Simulation summary

When the gas-phase reaction AlCl2(dmae) → AlCl2 + dmae (dmae: 2-dimethylaminoethoxo) is calculated with PBE0-D3(BJ), the Al-O distance to the leaving ligand in the reactant is 1.726 Å, the Al-N distance to the leaving ligand in the reactant is 2.017 Å, the total Wiberg-Mayer bond order to the leaving ligand is 1.04, the Bader charge on the leaving ligand in the reactant is -0.81 e and the electronic dissociation energy to unrelaxed fragments is 619 kJ/mol.

When the gas-phase reaction AlMe3(thf) → AlMe3 + THF (thf: tetrahydrofuran) is calculated with PBE0-D3(BJ), the Al-O distance to the leaving ligand in the reactant is 1.991 Å, the total Wiberg-Mayer bond order to the leaving ligand is 0.34, the relaxed force constant of the bond that breaks is 94 N/m, the Bader charge on the leaving ligand in the reactant is 0.00 e and the electronic dissociation energy to unrelaxed fragments is 119 kJ/mol.